Computed values

[r2SCAN with HSE06 band edges] huntite-type HoAl3(BO3)4, Mg(Al) defect (remark: further charges may be stable): number of unpaired spins in charge state 0 = 1, number of unpaired spins in charge state -1 = 0.00
[r2SCAN with HSE06 band edges] zircon-type YAsO4 [I41/amd], Y(As) defect: number of unpaired spins in charge state -2 = 0.00
[r2SCAN with HSE06 band edges] Sr2NF [Fd-3m], N(F) defect (remark: further charges may be stable): number of unpaired spins in charge state 0 = 2, number of unpaired spins in charge state -1 = 1, number of unpaired spins in charge state -2 = 0.00
[r2SCAN with HSE06 band edges] AgZn2GaSe4 [I-42m], V(Ga) defect (remark: further charges may be stable): number of unpaired spins in charge state +1 = 0.00, number of unpaired spins in charge state 0 = 1, number of unpaired spins in charge state -1 = 2, number of unpaired spins in charge state -2 = 1, number of unpaired spins in charge state -3 = 0.00